Computed values

According to r2SCAN, the (001) face of β′-Mg₇Y has a surface energy per unit area of 0.73 J/m2. According to r2SCAN+rVV10, the (211) surface of K2ZnO2 [Ibam] has a surface energy per unit area of 0.60 J/m2. According to r2SCAN, the (110) face of W₂Ta₅C₅ [I4/mmm] has a surface energy per unit area of 2.08 J/m2. According to r2SCAN+rVV10, the (011) surface of MgInAlS4 [Pnma] has a surface energy per unit area of 0.75 J/m2. At the r2SCAN level, the (110) face of Pd₆Ca₂B [Fm-3m] shows a surface energy per unit area of 1.49 J/m2. At the r2SCAN level, the (120) surface of La2Mg2Zn2HfWO12 [P2/c] shows a surface energy per unit area of 1.29 J/m2. According to r2SCAN, the (11-20) face of Cr₂Si₉C₉P₄ [R3m] (treated as non-magnetic) has a surface energy per unit area of 2.72 J/m2. At the r2SCAN level, the (001) surface of ScSbO3 [Pnma] shows a surface energy per unit area of 0.24 J/m2. At the r2SCAN level, the (102) surface of Li2PrBO4 [I-42m] shows a surface energy per unit area of 1.01 J/m2. At the PBEsol level, the (10-13) face of Ni₄ThNd [P6/mmm] (treated as non-magnetic) shows a surface energy per unit area of 1.49 J/m2. At the r2SCAN level, the (111) surface of K2Mo2O7 [C2/m] shows a surface energy per unit area of 0.23 J/m2. At the r2SCAN level, the (20-21) face of Ta₈C₅ [P6₃mc] shows a surface energy per unit area of 2.88 J/m2. According to r2SCAN, the (110) face of GaPtGe [F-43m] has a surface energy per unit area of 1.06 J/m2. According to r2SCAN, the (001) face of Y₂LaO₄ [Cmcm] has a surface energy per unit area of 1.01 J/m2. At the r2SCAN level, the (201) face of Sn₃ZrO₈ [P2/m] shows a surface energy per unit area of 1.39 J/m2. According to r2SCAN, the (001) face of Zr₈Ga₃Si₅Te₈ [P-4m2] has a surface energy per unit area of 0.06 J/m2.